DFT results

| Formula | Case | Method | Remark | Result |
|---|---|---|---|---|
| perovskite-type SrTiO3 in which zinc replaces 1 of the titanium atoms and lanthanum replaces 2 of the strontium atoms in 4 formula units | lowest arrangement found, stress-free, space group P1, pseudocubic axes a ≤ b ≤ c | PBEsol on r2SCAN+rVV10 geometries | not checked against measurements | mean Born effective charge of O along a -2.96 e; mean Born effective charge of O along b -2.89 e; mean Born effective charge of O along c -2.85 e |
| RuH2(PF3)3 on CO-precovered Ru(0001) (5.7 CO/nm²) | 1.59 nm² cell | rev-vdW-DF2 | - | net Bader charge on the adsorbate -0.30 e; work function change on adsorption -0.14 eV; highest harmonic wavenumber of the adsorbate 1007 cm-1 |
| acetone adsorbed on bare Mo(110) | coverage 0.89 per nm², intact | r2SCAN+rVV10 | - | net Bader charge on the adsorbate -0.93 e; work function change on adsorption -0.58 eV |
| CoCp2 adsorbed on fluorinated wurtzite ZnO(10-10), with 11.9 F per nm² | coverage 0.75 per nm², intact | r2SCAN+rVV10 | a self-trapped state could be lower; the gap nearly closes, so it's sensitive to the cell and method; the surface is metastable, as it has a lower form | net Bader charge on the adsorbate 0.94 e; vacuum level shift on adsorption -3.28 eV; magnitude of the adsorbate's Hirshfeld spin moment 0.00 μB |
| O interstitial in 1:1:2 (In:Ga:Zn) amorphous In-Ga-Zn oxide | at a site where it rests at charge 0 as a peroxide ion, with O bonded to Ga at 1.89 Å, Ga at 1.97 Å, and O bonded to Zn at 2.10 Å, In at 2.14 Å | HSE06 (relaxed in HSE06) | a learned potential made the glass; not checked against measurements, and a related check on crystals missed; one site in one model; includes a lasting rearrangement of the glass | transition level below conduction band (-1/-2) 1.45 eV; transition level above valence band (0/-2) 1.52 eV; transition level above valence band (-1/-2) 1.18 eV |
| HfCp2Me2 adsorbed on amorphous HfO2 with 6.7 OH per nm² | coverage 0.84 per nm², intact | r2SCAN+rVV10 | one small patch, and a learned potential made the glass | net Bader charge on the adsorbate 0.01 e; vacuum level shift on adsorption 0.10 eV |
| rocksalt magnesium monoxide | vacancy–B defect pair (VO–BMg), charge +3, Cs symmetry, local vibrational mode: the 2nd highest of 4 | HSE06 at r2SCAN's lattice | its lab check passed, but had no case like this | harmonic wavenumber 1178 cm-1 |
| low-density a-InGaZnO4 model with ρ = 5.24 g·cm⁻³ | Ga atom (bonded to 4 O at 1.80 to 1.93 Å), defect-free, quenched sample 4 | r2SCAN with semicore states | such values missed their lab check; a learned potential made the glass | quadrupole coupling C_Q of ⁷¹Ga 27.0 MHz |
| hydrogen–oxygen neutral-atom pair in isolation | lowest electronic state found, head-on collision, by centre-of-mass energy | scalar-relativistic Hartree-Fock | not checked against measurements | distance of closest approach (at 1 eV) 0.685 Å; distance of closest approach (at 3 eV) 0.644 Å; distance of closest approach (at 10 eV) 0.557 Å; distance of closest approach (at 30 eV) 0.442 Å; distance of closest approach (at 100 eV) 0.2972 Å; distance of closest approach (at 300 eV) 0.1726 Å |
| free-standing (-111) slab of monoclinic (P21/c) HfO2 with 6 cation layers | bare, doped with 1 La for Hf and 1 interstitial H per 44 Å² cell, dopants in the second cation layer | PBEsol on r2SCAN+rVV10 geometries | the same calculation in r2SCAN+rVV10 missed its lab check | segregation energy from the film's middle (negative if favorable) -0.085 eV per La |
| gaseous InCpMe | name: (cyclopentadienyl)(methyl)indium | ωB97M-V without VV10//ωB97X-D3(BJ) | - | dipole moment 0.96 D |
| [CoF2(H2O)4](aq) ⇌ [CoF2(OH)(H2O)]⁻(aq) + 2 H2O + H⁺(aq) | - | PBE0-D3(BJ)/SMD//B3LYP-D4 with no outer waters and a literature proton hydration energy | the same calculation in ωB97M-V/SMD missed its lab check; the method's mean absolute error on like measurements is 4.1 log units | pKa at 25 °C 9.4 |